compound  case  theory  remark  average O-Mo back-bond ICOHP before surface modification (bonds that stay intact, surface O that receives 1 added H) [eV]  mean ICOHP of the intact O–Mo back bonds after modification, for surface O bonded to 1 added H [eV]
(010) surface of α-MoO₃ with 3.1 HCl per nm² adsorbed on the clean surface  1.29 nm² slab cell  r2SCAN+rVV10  a rebuilt layer, which a real surface needn't reach; from a provisional projection; the slab may be too thin  -5.21  -5.57